DFT results

AgCuNiF6 (P-31c) / r2SCAN+U / net spin moment 0.00 μB per atom
C9H10ClNO3S (P-1) / r2SCAN+rVV10 / calculated Eg^dir 3.94 eV
Sc4Ir5In (P4/mmm) / DFT-r2SCAN / g(EF) 0.15 per eV per atom
Sr2Rh3CuBi4 (P-4m2) / r2SCAN+rVV10 / number of 6p electrons per bismuth atom in filled states 3.6 / centroid of the occupied Bi 6p PDOS (EF = 0) -3.28 eV